Within LDA, w-boron nitride (-1.5% [0001] uniaxial strain) is found to have an average lateral strain of 0.092 %.